Simulation summary

We ran PBEsol on Er-211 (Er-211) and found that its energy of formation is -2.83 eV per atom.